DFT results

Calculations on Zr4C3 (C2/m) with r2SCAN meta-GGA yield a magnetization M of 0.00 Bohr magnetons per atom.

With r²SCAN0, we obtain for Zn(IO3)2·H2O (P21/c) a magnetization M of 0.00 Bohr magnetons per atom.